Calculations on Ir3Fe (#123) with PBEsol+DMFT yield a max. long-lived d moment (PM state) of 0.898 Bohr magnetons and a max. instantaneous d moment of 2.061 Bohr magnetons.
With PBEsol+DMFT, we obtain for a ZnFe5(010) slab (#65) (film thickness 5.9 Å) a max. long-lived d moment (PM state) of 2.336 Bohr magnetons and a max. instantaneous d moment of 2.624 Bohr magnetons.